Computed values

## triclinic Al<sub>2</sub>PtMgO<sub>6</sub> (space group #2), (101) slab
DFT-r2SCAN results
surface energy per unit area: 1.29 J/m^2

## orthorhombic IrNi<sub>2</sub>La<sub>2</sub> (space group #64)
DFT-r2SCAN results
net magnetization: 0.00 μB/atom